{"formula": "amorphous-phase AlF₃", "case": "reaction Al(PMe3)2* + 3 F* → Al vacancy + AlF3(PMe3)2(g) at a top Al atom (originally bonded to 5 F), 1.39 nm² surface cell", "xc": "HSE06-D3(BJ)//r²SCAN+rVV10", "remark": "not checked against measurements; a state may be metastable; one site of one small amorphous model", "energy required for desorption of the etch product [eV]": 4.02}
{"formula": "the gas-phase ligand exchange WCl6 + Al(C2H5)3 → W(C2H5)Cl5 + Al(C2H5)2Cl", "xc": "r²SCAN-D4//ωB97X-D3(BJ)", "remark": "not checked against measurements", "heat of reaction ΔH at 298 K [kJ mol⁻¹]": -66.7}